First-principles data

## stannite-type CuZn2InSe4, under 1 GPa pressure
PET-MAD-S 1.6+D3(BJ) (machine-learned potential) results
volume: 22.9 Å³ per atom

## cubic MgS (magnesium sulphide) (Fm-3m, No. 225), in the MgSe lattice
PBE+SOC results
Poisson's ratio (Hill average): 0.185
longitudinal speed of sound in a polycrystal: 5.791 km/s
transverse speed of sound in a polycrystal: 3.599 km/s
elastic Debye temperature: 429.1 K

## monoclinic Pb3Ti2SnO9 (Cm, No. 8), [001]–[010] shear strain: +1.5%
MACE-MPA-0 (machine-learned potential) results
energy relative to the unstrained cell: 0.450 meV/atom
shear stress: 0.818 GPa

## monoclinic BaPb7Zn4S12 (Pm, No. 6)
PET-OMat-S (machine-learned potential) results
shear modulus (Hill average): 18.24 GPa
Young's modulus (Hill average): 45.31 GPa

## cubic K2TeBrF6 (Fm-3m, No. 225), under 4 GPa pressure
DFT (PBEsol) results
density of states within about 0.2 eV of the Fermi level: 0.319 states/eV per atom

## monoclinic GeSiO4 (P21, No. 4), (001)-plane biaxial strain: -1.6%
revPBE+D3(BJ) results
theoretical smallest direct gap: 4.305 eV

## C15 LuAl2, in the ScAl2 lattice
DFT (PBEsol) results
density of states within about 0.2 eV of the Fermi level: 0.583 states/eV per atom

## monoclinic Ta4Ru2N3 (C2/m, No. 12), +1.5% biaxial strain in (001), no Poisson relaxation
LAK results
density of states within about 0.2 eV of the Fermi level: 0.538 states/eV per atom

## hexagonal LiNbF3 (P63/mmc, No. 194)
DFT (PBE) results
theoretical band gap: 0.00 eV

## tetragonal EuSrAl2O5 (P4/mmm, No. 123)
PBE+U results
energy of formation: -3.26 eV per atom

## Sc2ZrAs2Se2 (Pmmm), -1% biaxial strain in the (001) plane
DFT-LDA results
density of states within about 0.2 eV of the Fermi level: 0.373 states/eV per atom
energy relative to the unstrained cell: 3.643 meV/atom
mean in-plane stress, positive in tension: -2.698 GPa

## hexagonal MoHfTe4 (P-6m2, No. 187)
rev-vdW-DF2 results
density: 7.909 g/cm³
mean distance to the nearest neighbour: 2.813 Å
lattice constant a: 3.690 Å
lattice constant c: 13.97 Å
mean distance from the Hf site to its 6 nearest neighbours: 2.864 Å